When gaseous Zr(NMe2)3(OSiH3) (name: tris(dimethylamido)(siloxo)zirconium) is calculated with G0W0@ωB97X-D3(BJ)//ωB97X-D3(BJ) (remark: not checked against measurements), the BE of occupied level 13 (levels counted from the highest, degeneracies grouped) is 19.7 eV, the BE of occupied level 14 (levels counted from the highest, degeneracies grouped) is 22.8 eV, the BE of occupied level 15 (levels counted from the highest, degeneracies grouped) is 26.9 eV, the BE of occupied level 16 (levels counted from the highest, degeneracies grouped) is 28.5 eV and the BE of occupied level 17 (levels counted from the highest, degeneracies grouped) is 36.1 eV.
We ran LAK on r2SCAN geometries on an O atom (bonded to 2 In and 2 Zn; to 1 In and 2 Zn without the defect; 3.68 Å from the defect) at an O vacancy (charge +2; the missing O was bonded to 4 Zn; nearest metals Zn at 1.5 Å, Zn at 1.9 Å, Zn at 2.8 Å, Zn at 2.9 Å and Zn at 3.0 Å) in amorphous In-Zn oxide (In:Zn = 1:3) (remark: such values missed their lab check; a learned potential made the glass; includes a lasting rearrangement of the glass) and found that its ¹⁷O quadrupole coupling constant (C_Q) is -1.23 MHz.
We ran PBEsol on HSE06 geometries on Be on Si's site next to vanadium (V, which isn't a vacancy) on Si's site in 4H-SiC in P63mc (4H polytype, charge -2, spin 1/2, on the hexagonal site of Si and the quasi-cubic site of Si, about Cs symmetry, nucleus: Si with 4 C at 1.87 to 1.91 Å, 3.21 Å from the atom with the most spin, mean of 2 alike) (remark: the isotropic part lacks core polarization) and found that its isotropic part of the ²⁹Si hyperfine tensor is -32.5 MHz and its A<sub>dip</sub>(²⁹Si) (A∥ = A<sub>iso</sub> + 2A_dip) is -1.48 MHz.
When silicon-site sulfur in zinc-blende Si<sub>0.5</sub>Ge<sub>0.5</sub> (an ordered alloy, charge +1, spin 1/2, about Td symmetry, nucleus: Ge with 4 Si at 2.40 Å, 7.75 Å from the atom with the most spin, mean of 12 alike) is calculated with HSE06 hybrid DFT, the net spin within the atom's Voronoi cell is 0.003 electrons, the site-projected net spin of s character (PAW sphere) is 0.001 electrons and the PAW-sphere p spin population of the atom is 0.001 electrons.
We ran optB86b-vdW on r2SCAN geometries on vacancy-mediated calcium diffusion in cubic niobium monocarbide in Fm-3m (at a Nb lattice site with a paired Nb vacancy, rich limits bounded by the pure elements or by spontaneously forming vacancies, no competing compounds included) (remark: the same calculation in r2SCAN missed its lab check; diffusion in real samples may be far faster) and found that its Nb-rich activation energy for diffusion via equilibrium vacancies is 8.69 eV and its C-rich activation energy for diffusion via equilibrium vacancies is 8.56 eV.
When a Zn atom (bonded to 4 O at 1.94 to 2.08 Å) in amorphous Ga-Zn oxide (Ga:Zn = 1:1) (defect-free, quenched sample 3) is calculated with r2SCAN meta-GGA (remark: such values missed their lab check; a learned potential made the glass), the nuclear quadrupole coupling constant C_Q of ⁶⁷Zn is 12.9 MHz and the EFG asymmetry parameter η is 0.44.
When the product complex of the gas-phase abstraction Al(N(CH3)2)3 + NH2 → Al(CH3NCH2)(N(CH3)2)2 + NH3 (spin doublet) is calculated with PBE0-D3(BJ)//ωB97X-D3(BJ) (remark: not checked against measurements), the relative enthalpy at 298 K (vs. separated reactants) is -174.6 kJ/mol.
When vacancy-mediated vanadium diffusion in cubic trimolybdenum silicide in Pm-3n (substituting for Mo, as a complex with a vacant Mo site) is calculated with PBEsol on r2SCAN geometries (remark: not checked against measurements; activation energies built on it missed their lab check), the E<sub>m</sub> (3D) is 2.97 eV and the energy of the highest solute–vacancy exchange transition state above the lowest-energy solute–vacancy pair is 2.97 eV.
We ran TASK on r2SCAN geometries on SiC (polytype 4H, P63mc) with 7.6×10²⁰ cm⁻³ of O impurities at 1.56% occupancy of the Si sublattice (neutral charge state, periodic dopant images, hexagonal site coordinated by 4 C, cell held at the pristine r2SCAN lattice, point symmetry m (Cs), SOC neglected) (remark: not checked against measurements; another form is close in energy, and other methods may prefer it) and found that its theoretical mean position of the second-lowest minority-spin-channel impurity band within the gap with respect to the valence-band top is 2.52 eV, its theoretical E<sub>bottom</sub> of the second-lowest minority-spin in-gap impurity band measured from the VBM is 2.45 eV, its theoretical E<sub>top</sub> − E<sub>VBM</sub> of the second-lowest minority-spin impurity band in the gap is 2.68 eV, its filling of the second-lowest minority-spin impurity band in the gap is 0.0 %, its on-site O weight of the second-lowest spin-minority impurity band within the band gap is 11 % and its proportion of the second-lowest in-gap impurity band localised on the neighbours of O (minority spin) is 50 %.
We ran r2SCAN with half a core hole on an O atom (neighbours Ga at 1.86 Å (which has 4 O), Ga at 1.92 Å (4 O), Ga at 1.95 Å (3 O); 2.98 Å from the defect) at an O vacancy (charge 0; the missing O was bonded to 2 Ga and 1 Zn; nearest metals Ga at 1.6 Å, Ga at 1.7 Å, Zn at 1.8 Å, Ga at 3.7 Å and Zn at 3.9 Å) in amorphous In-Ga-Zn oxide (In:Ga:Zn = 1:3:2) (1 eV broadening, energy scale calibrated to ZnO's measured peak) (remark: not checked against measurements; a learned potential made the glass) and found that its absolute height of the 1st of 3 peaks in the oxygen K-edge absorption spectrum is 0.91 Mb, its O K-edge absorption cross section at the 2nd of 3 peaks is 1.32 Mb and its absolute height of the 3rd of 3 oxygen K-edge absorption peaks is 0.47 Mb.
When the band of the O-H stretch of hydrogen-bonded OH bonded to Ga and Hf (one mode per cell) at the reacting site after the step O-HfCl3* + H2O → O-HfCl2(OH)* + HCl (earlier: HfCl4 binds at O-H and loses Cl as HCl) on a-InGaZnO<sub>4</sub> with 6.9 surface OH sites per nm² (1.2 nm² supercell) is calculated with DFT (PBEsol) (remark: such values missed their lab check in r2SCAN+rVV10; one small patch, and a learned potential made the glass; other bonds also changed, which the equation doesn't show; the product may have lower forms), the ω<sub>harm</sub> is 3200 cm-1.
We ran r2SCAN+rVV10 on a Wulff-shaped particle of α-PbO2-type (Pbcn) GeO2 (water chemical potential of -1.0 eV referenced to the isolated H2O molecule at 0 K, from bulk and surface energies alone) (remark: this method missed its lab check; rough under about 2 nm) and found that its equivalent sphere diameter below which it is more stable than the rutile (P42/mnm) phase (at that phase's density) is 1.3 nm.
We ran RPBE on r2SCAN geometries on aluminum-site yttrium in tetragonal titanium trialuminide in I4/mmm (lowest of the nonequivalent sites, elemental-reference or zero-vacancy-energy bounds for the rich limits, equilibrium with other compounds disregarded) (remark: not checked against measurements) and found that its defect formation energy of dissolved Y, Ti-rich chemical potentials, bulk Y reference is 0.83 eV and its defect formation energy of dissolved Y, Al-rich chemical potentials, bulk Y reference is 1.34 eV.
We ran r2SCAN+rVV10 on the band of the bend of CH bonded to two C (mixed with the C-C stretch of CH bonded to two C; the 2nd highest in wavenumber of 9 such; one mode per cell) at the reacting site after the step OH* + aniline → NHPh* + H2O on hydroxylated monoclinic HfO2(-111), with 2.3 terminal OH and 2.3 bridging OH per nm² (1.3 nm² cell) (remark: such values missed their lab check in r2SCAN+rVV10; the product may have lower forms) and found that its ω<sub>harm</sub> is 1475 cm-1.
We ran r2SCAN+rVV10 on the reaction H(surface) + HF(g) → F(surface) + H2(g) on Ge(111), H-capped at every top Ge atom, with F in place of 7.2 H per nm² (surface unit cell of 1.25 nm²) (remark: this method missed its lab check on metals) and found that its mean ΔE<sub>rxn</sub> from zero up to this coverage is -0.28 eV and its mean energy change of the reaction on going from 4.8 nm⁻² to this coverage is -0.16 eV.
We ran r2SCAN meta-GGA on the Si-N pair (Si on Mo's site and interstitial N) in Mo in Im-3m (108-site supercell) and found that its Si–N separation in the most stable configuration found is 1.76 angstrom.
We ran HSE06 hybrid DFT on Sc on C's site in C in Fd-3m (charge 0, spin 1/2, about Cs symmetry, nucleus: C with 4 C at 1.46 to 1.56 Å, 1.46 Å from the atom with the most spin, mean of 2 alike) and found that its ¹³C isotropic hyperfine parameter a<sub>iso</sub> is -7.77 MHz, its anisotropic ¹³C HFC A<sub>aniso</sub> (A∥ = A<sub>iso</sub> + 2A_aniso) is 0.96 MHz, its net spin within the atom's Voronoi cell is -0.002 electrons, its site-projected net spin of s character (PAW sphere) is -0.001 electrons and its PAW-sphere p spin population of the atom is -0.005 electrons.
When zirconium-site iridium in monoclinic zirconium dioxide (charge -2, spin 1/2, about C1 symmetry, nucleus: Zr with 7 O at 2.05 to 2.34 Å, 3.63 Å from the atom with the most spin) is calculated with HSE06 hybrid DFT (remark: hardly checked against measurements for such a metal; this charge is never the stable one; the isotropic part is numerically unsure by about 3 MHz; the isotropic part lacks core polarization), the isotropic component of the ⁹¹Zr hyperfine tensor is -11.4 MHz.
When cadmium-site rhodium in wurtzite cadmium selenide is calculated with r2SCAN+rVV10 with HSE06 band edges, the lowest value of q among the stable charge states is 0.00 e.
We ran ωB97M-V/SMD//B3LYP-D4 on the aqueous cleavage of the Si-C bond of SiF3-CH2CH2SiH3 (a cluster model of SiC or SiCO) by F⁻ (3 further explicit waters, etchant at 1 mol/L, an alternative to the lowest path found, associative path) (remark: this method missed its lab check) and found that its Gibbs free energy barrier at 25 °C (largest rise from the reactants or any preceding minimum) is 136.4 kJ/mol.
We ran r2SCAN meta-GGA on an O atom (bonded to 2 In and 1 Zn at 1.86 to 2.15 Å) in In-Ga-Zn oxide (amorphous, 4:1:1 metal atomic ratio) (sample 6, generated by quenching, no defect introduced) (remark: such values missed their lab check; a learned potential made the glass) and found that its ¹⁷O quadrupole coupling constant (C_Q) is 4.56 MHz and its EFG asymmetry parameter η is 0.45.
We ran r2SCAN meta-GGA on magnesium diffusion in bulk face-centered cubic rhodium (remark: this method missed its lab check) and found that its Mg_Rh–V_Rh pair migration barrier is 1.85 eV.
We ran one-shot HSE06 on r2SCAN+rVV10 orbitals and geometries on a slab model of the orthorhombic Pca21 ZrO<sub>2</sub> (100) surface (free-standing, 6 cation layers) (polar axis c, 1×2 cell, bare, 1 Y for Zr and 1 interstitial H per 51 Å² cell, dopants in the second cation layer) (remark: not checked against measurements; the doped film is only metastable; includes a move of the H to the surface; the k-mesh can miss a band edge) and found that its ionization potential (IP) at the face nearest the dopants is 6.96 eV, its energy from the valence band maximum to the vacuum level at the far face is 8.35 eV, its χ (dopant-side surface) is 2.39 eV, its E<sub>EA</sub> at the face opposite the dopant side is 3.78 eV and its theoretical energy band gap (counting any surface states) is 4.57 eV.
We ran PBEsol with a finer k-mesh on r2SCAN+rVV10 geometries on a zero-bias MIM junction of FE HfO<sub>2</sub>(111) (Pca2_1) with Ru(0001) on both sides (6 cation planes thick, hcp Ru strained to fit the film, abrupt single-domain model, polarization counted from cubic fluorite, with 1/2 O added for each outermost cation at its top interface, polarized away from the top interface) (remark: not checked against measurements; includes any change in the interface's reconstruction) and found that its uncorrected oxygen incorporation energy at the stoichiometric interface with respect to O<sub>2</sub> at 0 K is -2.40 eV per O added.
When V_Si near the Si<sub>3</sub>N<sub>4</sub>/Si(111) interface (4.6 Å from interface 1 into the Si, bonded to 4 Si atoms) is calculated with HSE06 hybrid DFT (remark: one site in one model; a nearby site is lower; a lower state of another sort isn't counted; this method missed its lab check), the disproportionation energy U_eff for 2 D^q → D^(q+1) + D^(q−1), q = +1 is 0.34 eV and the disproportionation energy U_eff for 2 D^q → D^(q+1) + D^(q−1), q = 0 is 0.78 eV.
When an O atom (bonded to 3 Hf at 1.97 to 2.26 Å; 5.0 Å from the defect's centre; 2.0 Å into the monoclinic HfO2 from the interface) at a regular Si atom (as a self-trapping site) (charge -2; 1.4 Å into the amorphous SiO2 from the interface) in a stack of layer of (001)-oriented m-HfO<sub>2</sub> with an amorphous SiO<sub>2</sub> underlayer is calculated with PBEsol ΔSCF on HSE06 geometries (remark: atoms' shifts narrowly missed their lab check; one small model of the interface; atoms move off their sites), the O 1s core-level shift relative to the same atom in the defect-free structure is -1.63 eV, the initial-state term of ΔE<sub>B</sub>(O 1s) relative to the same atom in the defect-free model is -0.98 eV and the core-hole screening contribution to the O 1s shift with respect to the same atom in the absence of the defect is -0.65 eV.
We ran TASK on Hf-site In near the a-HfO<sub>2</sub>/a-In<sub>2</sub>O<sub>3</sub> interface (at a depth of 1.3 Å in amorphous HfO<sub>2</sub> from interface 1, 6-fold coordinated by O) (remark: one site in one model; a metastable level in HSE06; not converged with the cell's size; the same calculation in HSE06 missed its lab check) and found that its 0/-1 CTL referenced to the VBM of amorphous In<sub>2</sub>O<sub>3</sub> is 0.35 eV.
We ran HSE06 on r2SCAN geometries on a Zn atom (bonded to 3 O; to 4 O without the defect; 2.85 Å from the defect) at an O vacancy holding one H (charge +1; as H on metal; the missing O was bonded to 2 Ga and 1 Zn; nearest metals Ga at 1.7 Å, Zn at 2.2 Å, Ga at 2.2 Å, Zn at 2.8 Å and Ga at 3.2 Å) in In-Ga-Zn oxide (amorphous, 2:3:1 metal atomic ratio) (remark: such values missed their lab check; a learned potential made the glass; includes a lasting rearrangement of the glass) and found that its nuclear quadrupole coupling constant C_Q of ⁶⁷Zn is 45.5 MHz.
We ran r2SCAN meta-GGA on the 12 O atoms (those within 4 Å of the defect) at an O vacancy holding one H (charge -1; as H on metal; the missing O was bonded to 1 In, 1 Ga and 1 Zn; nearest metals Ga at 1.8 Å, Zn at 2.1 Å, In at 2.6 Å, Zn at 3.0 Å and Ga at 3.2 Å) in In-Ga-Zn oxide (amorphous, 1:2:1 metal atomic ratio) (remark: not checked against measurements; a learned potential made the glass; it may ionize in a larger cell; metals trap two of the electrons, and in HSE06 such forms are almost never as stable as charge +1; without the cell's charged background, about 0.2 eV higher per unit of positive charge) and found that its mean O 1s binding energy shift in the initial-state approximation, relative to the same atoms without the defect is -0.14 eV.
We ran r2SCAN meta-GGA on a Zn atom (bonded to 4 O; 3.97 Å from the defect) at an O vacancy (charge 0; the missing O was bonded to 1 Ga and 2 Zn; nearest metals Zn at 1.3 Å, Ga at 1.6 Å, Zn at 1.7 Å, Zn at 3.4 Å and Ga at 3.5 Å) in amorphous Ga-Zn oxide (Ga:Zn = 1:2) (remark: not checked against measurements; a learned potential made the glass; with the core hole its sign may differ) and found that its Zn 1s binding energy shift in the initial-state approximation, relative to the Zn mean in the pristine film is -0.26 eV and its initial-state contribution to the Zn 1s binding energy shift, referenced to the same atom with no defect present is -0.07 eV.
When the gas-phase dissociative ionization e⁻ + Hf(NiPr2)(OMe)3 → Hf(OMe)3 + NiPr2⁺ (rearranged) + 2 e⁻ is calculated with B2GP-PLYP-D3(BJ)//ωB97X-D3(BJ) (remark: not checked against measurements), the reaction threshold energy from thermochemistry at 0 K is 8.67 eV.
We ran rev-vdW-DF2 on the band of the C-H stretch of CH3 bonded to three Ru (the lower in wavenumber of 2 such; one mode per cell) at the reacting site after the step AlMe3 → AlMe2* + Me* on Ru(0001), with a quarter layer of O in hcp hollows (2×2) (1.0 nm² supercell) (remark: such values missed their lab check in r2SCAN+rVV10; the product may have lower forms) and found that its ω<sub>harm</sub> is 2485 cm-1.